Simulation summary

When Pb substituting for In in InGa2AlP4 (space group Pm) (1 in 4) is calculated with r²SCAN+SOC, the substitutional energy is 2.10 eV.
When a Se substitutional on Te (site 2 of 2) in Sn2AsTe (space group P-3m1) (1 out of 9) is calculated with DFT-LDA (remark: doubtful: it includes the strain energy of another functional's geometry), the substitutional energy is -0.23 eV.
We ran PET-OMat-S (machine-learned potential) on a Fe substitutional on Rh in WRh3 (space group P63/mmc) (1 out of 18) and found that its substitutional energy is 0.44 eV.
We ran HSE on a Bi substitutional on As in cubic BAs (space group F-43m) (1 out of 27) (remark: doubtful: it includes the strain energy of another functional's geometry) and found that its substitutional energy is 2.70 eV.
When a Cl substitutional on Se (site 3 of 7) in TiMo3Se7Te (space group P1) (1 out of 14) is calculated with rVV10, the substitutional energy is -0.16 eV.
When an Au substitutional on Ru in YRu2Ga2B (space group P4/mmm) (1 out of 8) is calculated with GGA-PBEsol, the substitutional energy is 1.63 eV.
When a Li substitutional on Ga (site 2 of 3) in Ba2PtPd3Ga4 (space group C222) (1 out of 12) is calculated with HSE, the substitutional energy is 0.32 eV.
When an In substitutional on Hg in CdHgZn2Se4 (space group Pmm2) (1 out of 4) is calculated with optPBE-vdW (remark: doubtful: it includes the strain energy of another functional's geometry), the substitutional energy is -0.35 eV.
We ran PET-MAD-S 1.6 (machine-learned potential) on Ge substituting for Ga in PdNiGa (space group P4/nmm) (1 in 8) and found that its substitutional energy is -0.04 eV.
We ran r²SCAN on a Ti substitutional on Lu (site 3 of 4) in Sr3Lu4O9 (space group R3) (1 out of 8) and found that its substitutional energy is 2.19 eV.
We ran SevenNet-0 (machine-learned potential) on a Nb substitutional on Zr (16-fold site) in ZrCuAl2 (space group C2/m) (1 out of 9) and found that its substitutional energy is 0.29 eV.
When a Ga substitutional on Ge (site 2 of 2) in ordered Sn0.25Ge0.125Si0.625 (space group P3m1) (1 out of 6) is calculated with DFT-LDA (remark: doubtful: it includes the strain energy of another functional's geometry), the substitutional energy is 0.15 eV.
We ran r²SCAN+SOC on a S substitutional on As in Cs2In2As2O (space group C2/m) (1 out of 8) (remark: doubtful: it includes the strain energy of another functional's geometry) and found that its substitutional energy is -0.38 eV.
When a Hf substitutional on Ti in Ti2CoPd (space group P4/mmm) (1 out of 16) is calculated with SevenNet-l3i5 (machine-learned potential), the substitutional energy is -0.16 eV.
We ran HSE on Zn substituting for Cu (4-fold site) in Sr3Cu9Al2 (space group C2/m) (1 in 18) and found that its substitutional energy is -0.21 eV.
When a Na substitutional on Ba in BaSnO3 (space group Imma) (1 out of 6) is calculated with HSE (remark: doubtful: it includes the strain energy of another functional's geometry), the substitutional energy is 5.97 eV.
When a Se substitutional on O (site 2 of 4) in carlfriesite (CaTe3O8) (1 out of 16) is calculated with r²SCAN+D3(BJ)-ATM, the substitutional energy is 3.54 eV.
When Sc substituting for Y in Y2Pt3CuGa4 (space group C222) (1 in 6) is calculated with GGA-PBEsol, the substitutional energy is 0.71 eV.
When a Ga substitutional on Mo in γ-MoC (1 out of 18) is calculated with PET-MAD-S 1.6 (machine-learned potential), the substitutional energy is 3.30 eV.
When an As substitutional on S (site 4 of 4) in Pb2SnS2Se (space group Pm) (1 out of 8) is calculated with MACE-MPA-0 (machine-learned potential), the substitutional energy is 1.22 eV.
We ran PET-OMat-S (machine-learned potential) on a Ni substitutional on Ti in rock-salt TiN (space group Fm-3m) (1 out of 16) and found that its substitutional energy is 4.67 eV.
When Mn on a lattice site in hcp Ni (space group P63/mmc) (1 out of 36) is calculated with r²SCAN+rVV10 (remark: doubtful: it includes the strain energy of another functional's geometry), the substitutional energy is -0.89 eV.
We ran SevenNet-0 (machine-learned potential) on an Al substitutional on Ge (site 2 of 2) in Y8Ge5S (space group I-4) (1 out of 10) and found that its substitutional energy is 1.45 eV.
When a Cd substitutional on Al in NbNi2Al (space group P63/mmc) (1 out of 8) is calculated with GGA-PBEsol, the substitutional energy is 1.89 eV.